First-principles data

r²SCAN gives Ti2MnAl3 (space group P63/mmc) an Al–Al nearest-neighbor distance of 2.53 Å, a d_NN(Mn–Al) of 2.54 Å and a d_NN(Ti–Al) of 2.92 Å.
r²SCAN gives HfTiCoCu (space group F-43m) a 3d-projected electron count per Cu site in the occupied bands of 9.6 and a Cu 3d-band center vs. E_F (occupied states) of -3.63 eV.